Calculated properties

A neutral platinum antisite on the copper site (next to 2 Au, 6 Cu and 4 Pt) in AuCu$_5$Pt$_2$ in I4/mmm (32-atom supercell, referenced to the pure elements) was studied in GGA-PBEsol, where its formation energy E$_f$ equals 0.4 eV.